## Cu2 Hf1 Pt8 in C2/m, No. 12
DFT-r2SCAN results
field gradient Vzz (Hf): -4.40 ×10²¹ V/m²
field gradient's asymmetry (Hf): 0.74
quadrupole coupling size (Hf): 359 MHz
highest NQR line (Hf): 72.4 MHz

## Ca2 Ir1 N1 Pt1 in P4/mmm, No. 123
DFT-r2SCAN results
field gradient Vzz (Ir): -58.4 ×10²¹ V/m²
field gradient's asymmetry (Ir): 0.00